Calculated properties

Task: estimate the r2SCAN+rVV10 result for a surface Al atom (bonded to 6 Ni and 4 Al, and to Cl of the adsorbate; level with the adsorbate-free surface's top heavy atom) beside adsorbed atomic Cl on NiAl(110) (clean surface) (adsorbate coverage of 1.08 per nm²).
Answer: shortest Al–Ni bond 2.41 Å, largest bonded Al–Ni distance 2.61 Å, Al-Al bond length (min) 2.84 Å, upper end of the Al–Al bond-length range 3.00 Å and substrate–adsorbate bond distance d(Al–Cl) 2.31 Å